r2SCAN+rVV10 shifted to the HSE06 gap gives C13H16O3Si [Cc] a long-wavelength limit of the optical refractive index n∞ of 1.73, an electronic part of the relative permittivity (εel) of 3.00, a n(589 nm) of 1.79, a birefringence in the long-wavelength limit of 0.231, an optical birefringence at 589 nm of 0.288 and an Abbe's number of 16. r2SCAN+U shifted to the HSE06 gap predicts that InCrF5 [Immm] has a long-wavelength limit of the optical refractive index n∞ of 1.47, an electronic part of the relative permittivity (εel) of 2.15, a n(589 nm) of 1.48, a birefringence in the long-wavelength limit of 0.006, an optical birefringence at 589 nm of 0.006 and an Abbe's number of 54. r2SCAN+rVV10 shifted to the HSE06 gap gives Cs3Cd2GeBr9 [P-3m1] a long-wavelength limit of the optical refractive index n∞ of 2.07, an electronic part of the relative permittivity (εel) of 4.28, a n(589 nm) of 2.22, a birefringence in the long-wavelength limit of 0.001, an optical birefringence at 589 nm of 0.002 and a lowest photon energy with direct absorption coefficient α_dir ≥ 1 μm⁻¹ of 2.94 eV. r2SCAN+rVV10 shifted to the HSE06 gap gives Rb2Li2CeTe4 [C2/m] a long-wavelength limit of the optical refractive index n∞ of 2.52, an electronic part of the relative permittivity (εel) of 6.35, a n(589 nm) of 3.15, a birefringence in the long-wavelength limit of 0.182, an optical birefringence at 589 nm of 0.650 and a lowest photon energy with direct absorption coefficient α_dir ≥ 1 μm⁻¹ of 1.65 eV. r2SCAN shifted to the HSE06 gap predicts that ScGaO3 [C2/c] has a long-wavelength limit of the optical refractive index n∞ of 1.89, an electronic part of the relative permittivity (εel) of 3.58, a n(589 nm) of 1.92, a birefringence in the long-wavelength limit of 0.059, an optical birefringence at 589 nm of 0.061 and an Abbe's number of 42. r2SCAN+U shifted to the HSE06 gap gives Ba4MnRuO8 [Cmmm] a long-wavelength limit of the optical refractive index n∞ of 2.26, an electronic part of the relative permittivity (εel) of 5.13, a n(589 nm) of 2.43, a birefringence in the long-wavelength limit of 0.009, an optical birefringence at 589 nm of 0.035 and a lowest photon energy with direct absorption coefficient α_dir ≥ 1 μm⁻¹ of 2.00 eV. r2SCAN shifted to the HSE06 gap + spin-orbit coupling gives Rb2NaBiCl6 [P2_1/c] a long-wavelength limit of the optical refractive index n∞ of 1.81, an electronic part of the relative permittivity (εel) of 3.29, a n(589 nm) of 1.88, a birefringence in the long-wavelength limit of 0.006, an optical birefringence at 589 nm of 0.007 and an Abbe's number of 17. r2SCAN shifted to the HSE06 gap gives Sr2CoPN [P21/m] a long-wavelength limit of the optical refractive index n∞ of 2.84, an electronic part of the relative permittivity (εel) of 8.07, a n(589 nm) of 3.94, a birefringence in the long-wavelength limit of 0.952, an optical birefringence at 589 nm of 2.588 and a lowest photon energy with direct absorption coefficient α_dir ≥ 1 μm⁻¹ of 2.07 eV. r2SCAN shifted to the HSE06 gap predicts that Cs3NbF8 [P63mc] has a long-wavelength limit of the optical refractive index n∞ of 1.54, an electronic part of the relative permittivity (εel) of 2.37, a n(589 nm) of 1.55, a birefringence in the long-wavelength limit of 0.009, an optical birefringence at 589 nm of 0.009 and an Abbe's number of 67. r2SCAN+rVV10 shifted to the HSE06 gap predicts that Cs2SnIBrCl2 [I4mm] has a long-wavelength limit of the optical refractive index n∞ of 2.01, an electronic part of the relative permittivity (εel) of 4.04, a n(589 nm) of 2.47, a birefringence in the long-wavelength limit of 0.041, an optical birefringence at 589 nm of 0.549 and a lowest photon energy with direct absorption coefficient α_dir ≥ 1 μm⁻¹ of 2.03 eV. r2SCAN+rVV10 shifted to the HSE06 gap predicts that C18H36F6N4NiO6S4 [P-1] has a long-wavelength limit of the optical refractive index n∞ of 1.61, an electronic part of the relative permittivity (εel) of 2.59, a n(589 nm) of 1.63, a birefringence in the long-wavelength limit of 0.045, an optical birefringence at 589 nm of 0.048 and an Abbe's number of 55. r2SCAN+rVV10 shifted to the HSE06 gap gives TlNpBr4 [C2/c] a long-wavelength limit of the optical refractive index n∞ of 1.96, an electronic part of the relative permittivity (εel) of 3.84, a n(589 nm) of 2.03, a birefringence in the long-wavelength limit of 0.095, an optical birefringence at 589 nm of 0.129 and an Abbe's number of 16. r2SCAN shifted to the HSE06 gap predicts that Bi3AuO6 [P2/m] has a long-wavelength limit of the optical refractive index n∞ of 2.43, an electronic part of the relative permittivity (εel) of 5.93, a n(589 nm) of 2.57, a birefringence in the long-wavelength limit of 0.170, an optical birefringence at 589 nm of 0.202 and a lowest photon energy with direct absorption coefficient α_dir ≥ 1 μm⁻¹ of 2.69 eV. r2SCAN+rVV10 shifted to the HSE06 gap predicts that C8H2Cl2O4Zn [P2_1/c] has a long-wavelength limit of the optical refractive index n∞ of 1.82, an electronic part of the relative permittivity (εel) of 3.31, a n(589 nm) of 1.87, a birefringence in the long-wavelength limit of 0.376, an optical birefringence at 589 nm of 0.439 and an Abbe's number of 20. r2SCAN shifted to the HSE06 gap + spin-orbit coupling predicts that Bi2(CO3)3 (dibismuth tricarbonate) [I2_13] has a long-wavelength limit of the optical refractive index n∞ of 1.88, an electronic part of the relative permittivity (εel) of 3.55, a n(589 nm) of 1.94, an Abbe's number of 20, a lowest photon energy with direct absorption coefficient α_dir ≥ 1 μm⁻¹ of 4.36 eV and a calculated absorption threshold measured from the band-gap energy of 0.06 eV. r2SCAN shifted to the HSE06 gap predicts that In4Sn3O12 [P1] has a long-wavelength limit of the optical refractive index n∞ of 2.01, an electronic part of the relative permittivity (εel) of 4.03, a n(589 nm) of 2.06, a birefringence in the long-wavelength limit of 0.004, an optical birefringence at 589 nm of 0.002 and an Abbe's number of 21. r2SCAN+rVV10 shifted to the HSE06 gap gives Ga3AlSb4 [P-43m] a long-wavelength limit of the optical refractive index n∞ of 3.55, an electronic part of the relative permittivity (εel) of 12.6, a n(589 nm) of 4.59, a lowest photon energy with direct absorption coefficient α_dir ≥ 1 μm⁻¹ of 1.16 eV, a calculated absorption threshold measured from the band-gap energy of 0.10 eV and a lowest photon energy with direct absorption coefficient α_dir ≥ 10 μm⁻¹ of 2.18 eV. r2SCAN shifted to the HSE06 gap gives Ge2SiO6 [Ibam] a long-wavelength limit of the optical refractive index n∞ of 1.56, an electronic part of the relative permittivity (εel) of 2.43, a n(589 nm) of 1.57, a birefringence in the long-wavelength limit of 0.011, an optical birefringence at 589 nm of 0.011 and an Abbe's number of 63. r2SCAN shifted to the HSE06 gap predicts that Tl3PaF8 [Pm-3m] has a long-wavelength limit of the optical refractive index n∞ of 1.77, an electronic part of the relative permittivity (εel) of 3.13, a n(589 nm) of 1.81, an Abbe's number of 26, a lowest photon energy with direct absorption coefficient α_dir ≥ 1 μm⁻¹ of 4.48 eV and a calculated absorption threshold measured from the band-gap energy of 0.07 eV. r2SCAN+rVV10 shifted to the HSE06 gap predicts that Cs4SeS [P4/mmm] has a long-wavelength limit of the optical refractive index n∞ of 1.88, an electronic part of the relative permittivity (εel) of 3.54, a n(589 nm) of 1.98, a birefringence in the long-wavelength limit of 0.002, an optical birefringence at 589 nm of 0.002 and an Abbe's number of 12. r2SCAN+rVV10 shifted to the HSE06 gap predicts that RbCeAlS4 [P2_1/m] has a long-wavelength limit of the optical refractive index n∞ of 2.53, an electronic part of the relative permittivity (εel) of 6.40, a n(589 nm) of 3.10, a birefringence in the long-wavelength limit of 0.316, an optical birefringence at 589 nm of 0.673 and a lowest photon energy with direct absorption coefficient α_dir ≥ 1 μm⁻¹ of 1.38 eV. r2SCAN+U shifted to the HSE06 gap gives BaYCuCoO5 [P4/nmm] a long-wavelength limit of the optical refractive index n∞ of 2.32, an electronic part of the relative permittivity (εel) of 5.39, a n(589 nm) of 2.52, a birefringence in the long-wavelength limit of 0.066, an optical birefringence at 589 nm of 0.109 and a lowest photon energy with direct absorption coefficient α_dir ≥ 1 μm⁻¹ of 2.81 eV. r2SCAN+U shifted to the HSE06 gap gives MnTiF6 (manganese(II) hexafluorotitanate) [Fm-3m] a long-wavelength limit of the optical refractive index n∞ of 1.52, an electronic part of the relative permittivity (εel) of 2.32, a n(589 nm) of 1.55, an Abbe's number of 32, a lowest photon energy with direct absorption coefficient α_dir ≥ 1 μm⁻¹ of 4.11 eV and a calculated absorption threshold measured from the band-gap energy of 0.11 eV. r2SCAN+U+rVV10 shifted to the HSE06 gap predicts that Na2Mn3I2Cl6 [R-3m] has a long-wavelength limit of the optical refractive index n∞ of 1.83, an electronic part of the relative permittivity (εel) of 3.37, a n(589 nm) of 1.88, a birefringence in the long-wavelength limit of 0.030, an optical birefringence at 589 nm of 0.035 and an Abbe's number of 29. r2SCAN+U shifted to the HSE06 gap predicts that UAmO4 [R-3m] has a long-wavelength limit of the optical refractive index n∞ of 2.40, an electronic part of the relative permittivity (εel) of 5.74, a n(589 nm) of 2.60, a birefringence in the long-wavelength limit of 0.288, an optical birefringence at 589 nm of 0.421 and a lowest photon energy with direct absorption coefficient α_dir ≥ 1 μm⁻¹ of 2.63 eV. r2SCAN shifted to the HSE06 gap + spin-orbit coupling predicts that NaLiPo [P4/nmm] has a long-wavelength limit of the optical refractive index n∞ of 2.49, an electronic part of the relative permittivity (εel) of 6.22, a n(589 nm) of 2.75, a birefringence in the long-wavelength limit of 0.005, an optical birefringence at 589 nm of 0.044 and a lowest photon energy with direct absorption coefficient α_dir ≥ 1 μm⁻¹ of 1.40 eV. r2SCAN+rVV10 shifted to the HSE06 gap predicts that Cs3LaPu2S6 [C2/m] has a long-wavelength limit of the optical refractive index n∞ of 2.13, an electronic part of the relative permittivity (εel) of 4.54, a n(589 nm) of 2.24, a birefringence in the long-wavelength limit of 0.146, an optical birefringence at 589 nm of 0.215 and a lowest photon energy with direct absorption coefficient α_dir ≥ 1 μm⁻¹ of 2.59 eV. r2SCAN+rVV10 shifted to the HSE06 gap gives Ba3In2As4 [C2/c] a long-wavelength limit of the optical refractive index n∞ of 3.09, an electronic part of the relative permittivity (εel) of 9.55, a n(589 nm) of 4.11, a birefringence in the long-wavelength limit of 0.213, an optical birefringence at 589 nm of 0.484 and a lowest photon energy with direct absorption coefficient α_dir ≥ 1 μm⁻¹ of 1.57 eV. r2SCAN shifted to the HSE06 gap gives KBeP [Pnma] a long-wavelength limit of the optical refractive index n∞ of 2.33, an electronic part of the relative permittivity (εel) of 5.45, a n(589 nm) of 2.55, a birefringence in the long-wavelength limit of 0.352, an optical birefringence at 589 nm of 0.516 and an Abbe's number of 6.9. r2SCAN+rVV10 shifted to the HSE06 gap predicts that Fr2HfS3 [Cmcm] has a long-wavelength limit of the optical refractive index n∞ of 2.10, an electronic part of the relative permittivity (εel) of 4.42, a n(589 nm) of 2.21, a birefringence in the long-wavelength limit of 0.099, an optical birefringence at 589 nm of 0.169 and an Abbe's number of 12. r2SCAN shifted to the HSE06 gap + spin-orbit coupling predicts that Tl2PbP2O7 [R32] has a long-wavelength limit of the optical refractive index n∞ of 1.96, an electronic part of the relative permittivity (εel) of 3.83, a n(589 nm) of 2.02, a birefringence in the long-wavelength limit of 0.087, an optical birefringence at 589 nm of 0.103 and an Abbe's number of 21. r2SCAN+U shifted to the HSE06 gap predicts that LaTiF6 [Immm] has a long-wavelength limit of the optical refractive index n∞ of 1.42, an electronic part of the relative permittivity (εel) of 2.02, a n(589 nm) of 1.43, a birefringence in the long-wavelength limit of 0.004, an optical birefringence at 589 nm of 0.006 and an Abbe's number of 51.